DFT results

According to CHGNet 0.3.0 (machine-learned potential), Cs2RbFeF6 (Fm-3m) has a cell volume per atom of 20.6 Å³ per atom.
At the DFT (PBEsol) level, AgAuN2O6 (P2) shows a cell volume per atom of 13.2 Å³ per atom.
According to PET-MAD-S 1.6 (machine-learned potential), TiAuAl2 (P4/mmm) has a cell volume per atom of 15.6 Å³ per atom.
According to DFT (r2SCAN), Ni4Hg3Ge (Fmmm) has a cell volume per atom of 14.6 Å³ per atom.